r2SCAN+rVV10 predicts that the reaction Br* + H* → HBr(g) (recombinative desorption) at facing atoms of two dimer rows (Ge-Br and Sn-H) on otherwise clean Ge(001)-(2×1) surface (2.56 nm² cell) has a TS distance between the Br and H atoms that become bonded of 1.57 Å, a d(Sn–H) at the TS (bond cleaved) of 2.26 Å, a d(Ge–Br) at the TS (bond cleaved) of 2.79 Å and a lower bound on the imaginary vibrational wavenumber of the transition state of 41 cm⁻¹.